First-principles data

When a full inhibitor layer of isopropanol (bound by iPrOH → C3H7O* + H*, opening a bond of the surface) on a-SiO2 with an OH site density of 4.1 sites/nm² (1.45 nm² supercell, coverage of 1.4 molecules/nm²) is calculated with r2SCAN+rVV10 (remark: this method missed its lab check on layers' densities and losses; one more molecule would fit; one patch of a glass that a learned potential made; sensitive to the site; the slab has a lower form; this layer may not form), the average reaction energy per molecule is -1.32 eV.
We ran rev-vdW-DF2 on N absorbed interstitially just under the Si-terminated (111) surface of TiSi2 (C54) (axes a < b < c, 1.5 N atoms/nm², most stable site 2.15 to 4.3 Å deep) (remark: the clean surface is partly reconstructed) and found that its frozen-host frequency of the lowest-lying of the three vibrational modes of the nitrogen atom is 337 1/cm, its N local vibrational mode (LVM) frequency, middle of three, host frozen is 505 1/cm and its largest of the three nitrogen vibration frequencies in the rigid-lattice approximation is 652 1/cm.
We ran LAK on r2SCAN geometries on an O atom (neighbours Ga at 1.88 Å (which has 4 O), Zn at 2.02 Å (4 O), Zn at 2.18 Å (6 O), In at 2.23 Å (5 O); 3.04 Å from the defect) at an O vacancy (charge +1; the missing O was bonded to 2 In and 1 Ga; nearest metals In at 2.0 Å, Ga at 2.0 Å, In at 2.7 Å, Ga at 2.9 Å and Zn at 3.3 Å) in amorphous InGaZnO4 with a low mass density of 5.53 g cm⁻³ (remark: a learned potential made the glass; this form is never the stable one in HSE06) and found that its site-projected s spin magnetisation (PAW sphere) is 0.004 electrons and its on-site p spin magnetisation within the PAW radius is 0.082 electrons.
When the aqueous-phase complexation of [CoF4(H2O)2]⁻ with F⁻ yielding [CoF5(H2O)]²⁻ and H2O is calculated with ωB97M-V/SMD//B3LYP-D4 with no outer waters (remark: this method missed its lab check; the method's mean absolute error on like measurements is 8.1 log units; a species may have a lower form), the log K for binding at 25 °C is 8.4 and the standard Gibbs free energy change for the reaction at 25 °C is -47.9 kJ/mol.
When P on the Si site at the (103)[010] symmetric tilt grain boundary in C11b WSi2 (solute coverage of one atom per 1.00 nm²) is calculated with GGA-PBEsol (remark: not checked against measurements), the min E_seg vs. substitutional solute in bulk WSi2 (E_seg < 0: segregation favored) is -0.16 eV.
When gaseous NiH(tmeda)Cl (tmeda: tetramethylethylenediamine) is calculated with PW6B95-D3(BJ)//ωB97X-D3(BJ) (remark: a ground state's spin is unsure), the ΔEST (singlet minus triplet) is 1.2 kJ/mol.
When the reaction CH2NH* → CH2N* + H* on Co(0001) is calculated with RPBE//rev-vdW-DF2, the barrier height from the adsorbed reactant to the transition state is 0.78 eV and the transition-state energy relative to the gas-phase reactant is 0.21 eV.
When Si–O bond cleavage in SiF3-OB(OH)2 (a borosilicate glass cluster model) by OH⁻ in aqueous solution (1 M etchant, 3 more waters treated explicitly, associative channel) is calculated with PBE0-D3(BJ)/SMD//B3LYP-D4 (remark: this method missed its lab check), the ΔGRC relative to isolated reactants (T = 25 °C) is -19.1 kJ/mol, the free energy of TS1 (Si–O formation with H transfer) relative to the isolated reactants at 25 °C is -0.3 kJ/mol, the Gibbs free energy of the first intermediate (adduct) relative to the separated reactants at 25 °C is -79.4 kJ/mol, the free energy of the second transition state (formation of the Si–O bond) relative to the isolated reactants at 25 °C is -41.0 kJ/mol, the ΔG(separated reactants → adduct Int2) at 25 °C is -51.2 kJ/mol and the Gibbs free energy at 25 °C of the 3rd activated complex (Si-O bond scission plus 3 hydrogen transfers) minus that of the isolated reactants is -18.5 kJ/mol.
When a vacancy of N in wurtzite AlN (space group P63mc) (charge +1, atom: N with 4 Al at 1.86 to 1.92 Å, 3.1 Å from the defect) is calculated with PBEsol ΔSCF on r2SCAN geometries (remark: such values missed their lab check), the N 1s BE shift vs. pristine crystal is 0.55 eV.
We ran DD-PBE0 on HSE06 geometries on the Se_{Si}-v_{Si} associate in diamond cubic Si (space group Fd-3m) (charge +1, spin 1/2, about Cs symmetry, nucleus: Si with 4 Si at 2.35 to 2.36 Å, 3.83 Å from the atom with the most spin, mean of 2 alike) and found that its net spin within the atom's Voronoi cell is 0.037 electrons.
We ran r²SCAN on an O vacancy (charge +1; the missing O was bonded to 1 Ga and 2 Zn; nearest metals Ga at 1.8 Å, Zn at 1.9 Å, Zn at 2.6 Å, Zn at 2.8 Å and Zn at 2.9 Å) in gallium zinc oxide (amorphous, 1 Ga per 5 Zn) (remark: not checked against measurements; a learned potential made the glass; this form is never the stable one in HSE06) and found that its RMS field spread σB of the whole In, Ga and H EPR hyperfine pattern about its center of gravity is 67.8 mT, its standard deviation of the full EPR spectrum due to In, Ga and H hyperfine splittings excluding the largest-contributing nucleus is 0.9 mT and its spin participation number divided by the number of atoms in the cell (N ≈ 150) is 0.047.
When gaseous WFCl4 (name: tetrachlorofluorotungsten) is calculated with PBE0-D3(BJ)//ωB97X-D3(BJ) (remark: not checked against measurements), the vertical ionization energy is 8.88 eV, the adiabatic ionization energy is 8.60 eV, the vertical electron affinity is 2.86 eV, the electron affinity (adiabatic) is 3.12 eV and the anion vertical electron detachment energy (VEDE) is 3.44 eV.